Simulation summary

Hg4Mg8TeS7Se4 (P3m1, no. 156)
functional: HSE06
computed bandgap: 1.57 eV

NbVO5 (P21/m, no. 11)
functional: CHGNet 0.3.0 (machine-learned potential)
atomic volume: 13.8 Å³/atom

Sn3PtS6Te2 (Cm, no. 8), point defect Ga(Sn) (next to 4 S and 2 Te), substitution level 1/12
functional: r2SCAN
substitutional energy: 0.12 eV

(100) LaAu2ZnAl surface (I-4m2, no. 119), d_slab = 6.3 Å
functional: HSE06
computed bandgap: 0.00 eV

FePdNi3 (P-1)
functional: EAM (force field)
atomic volume: 12.0 Å³/atom

NaZr2AsTe2 (R-3m, no. 166)
functional: PET-OMat-S (machine-learned potential)
VRH shear modulus G: 29.74 GPa
Young's modulus (Voigt–Reuss–Hill average): 75.45 GPa
C11: 99.88 GPa
C12: 37.70 GPa
C13: 32.43 GPa
C33: 86.40 GPa

Hf5IrNi2 (Fmmm, no. 69)
functional: r2SCAN
unit cell dimension a: 9.161 Å
length of lattice vector b: 9.161 Å
unit cell dimension c: 13.80 Å

(100) Sc2HfGe2 surface (P4/mbm, no. 127), d_slab = 3.6 Å
functional: AM05
work function Φ: 2.97 eV

Bi2Sb4SeTe8 (Cm, no. 8)
functional: HSE06+D3
computed bandgap: 0.64 eV

(110) CsCl-type uranium antimonide surface, d_slab = 10.4 Å
functional: PBEsol
density of states within about 0.2 eV of the Fermi energy: 2.830 states/eV per atom
spin polarisation of the electronic states near the Fermi level: 84.70 %
maximum local spin moment: 2.485 Bohr magnetons

Zn2OSe (I-42d, no. 122), point defect S(Se), substitution level 1/8
functional: r2SCAN
unit cell dimension a: 5.082 Å
unit cell dimension c: 10.11 Å
average distance from the dopant site to its 4 nearest neighbors: 2.354 Å
change in cell volume per atom: -0.947 %

Hf2ZrTiSi8 (C222, no. 21), point defect Al(Si) (next to 2 Hf, 5 Si, 2 Ti and 1 Zr), x_Al = 6.25%
functional: LDA
density of states within about 0.4 eV of the Fermi energy: 0.397 states/eV per atom

Zr2Zn2GaAl, (11-20) film, about 8 Å thick, with Sn for the outermost Al
functional: PBEsol
work function Φ: 4.57 eV

(100) ScNiAlN surface (P4/nmm, no. 129), d_slab = 5.0 Å
functional: PBEsol
computed bandgap: 0.00 eV

TiRh5 (Cmmm, no. 65), point defect Zr(Ti), substitution level 1/6
functional: r2SCAN
unit cell dimension a: 3.814 Å
length of lattice vector b: 11.54 Å
unit cell dimension c: 3.826 Å
average distance from the dopant site to its 12 nearest neighbors: 2.747 Å
change in cell volume per atom: 1.049 %

Ag9In5 (P3m1, no. 156)
functional: SOGGA
remark: doubtful
density of states within about 0.4 eV of the Fermi energy: 0.320 states/eV per atom

Mo2CrRuN4 (P3m1, no. 156)
functional: SevenNet-0 (machine-learned potential)
remark: without LO-TO splitting
highest phonon wavenumber at q = 0 (without LO–TO splitting): 679 cm^-1

UTi2O6 (C2/m), (110) surface, 3.4 Å film
functional: r2SCAN
ionisation energy: 4.68 eV

In3Ga5P2Sb6 (Pmm2)
functional: r2SCAN
unit cell dimension a: 4.314 Å
length of lattice vector b: 4.329 Å
unit cell dimension c: 24.62 Å

(101) MnFeAl surface (P4/nmm, no. 129), d_slab = 10.7 Å
functional: PBEsol
surface energy γ: 2.60 J m-2

Pd7AlGe2 (I4/mmm, no. 139)
functional: HISS
density of states within about 0.2 eV of the Fermi energy: 0.228 states/eV per atom

Ti2PdSiGe (Pmc21, no. 26)
functional: BEEF-vdW
formation enthalpy: -0.64 eV atom⁻¹

Ga2AlAs3 (Cc), neutral Al interstitial, 48-atom cell, from the pure elements
functional: optPBE-vdW
remark: doubtful: it includes the strain energy of another functional's geometry
defect formation energy: 3.01 eV

cobalt (Co) (Fm-3m, no. 225), point defect Be(Co), substitution level 1/27
functional: GAM
density of states within about 0.4 eV of the Fermi energy: 1.127 states/eV per atom
spin polarisation of the electronic states near the Fermi level: -76.36 %
total magnetic moment per cell: 45.72 Bohr magnetons
maximum local spin moment: 1.819 Bohr magnetons

RbMgMnCl6 (C2, no. 5)
functional: PBEsol
lowest optical-branch frequency at the BZ center (negative for an imaginary mode): 54.06 cm^-1

(010) Sc3RhCo2Ge3 surface (Amm2, no. 38), d_slab = 5.5 Å
functional: HSE06
remark: doubtful: it includes the strain energy of another functional's geometry
surface energy γ: 1.52 J m-2

Be6NiO8 (Fm-3m)
functional: PBEsol+U
VRH shear modulus G: 140.9 GPa
Young's modulus (Voigt–Reuss–Hill average): 348.6 GPa
C11: 315.9 GPa
C12: 173.6 GPa
C44: 222.0 GPa
νH: 0.237

AgInPtO4 (Imma, no. 74), point defect Ge(In), substitution level 1/4
functional: HSE06
computed largest energy gap near the Fermi level: 2.008 eV
computed energy gap between occupied and unoccupied states: 0.000 eV

(110) NaLiZnSe2 surface (C2/m, no. 12), d_slab = 7.6 Å
functional: r2SCAN+D3(BJ)-ATM
CBM depth below vacuum: 2.71 eV

LaRh6Sn4 (P-6m2), In substituting for Sn (6-fold site), 25% In
functional: optB88-vdW
density of states within about 0.4 eV of the Fermi energy: 0.568 states/eV per atom

NaLiCO3 (P63/mmc)
functional: r2SCAN
conduction-band effective mass: 0.73 m0

(110) MgRuIrSn surface (F-43m, no. 216), d_slab = 8.9 Å
functional: r2SCAN
surface energy γ: 1.84 J m-2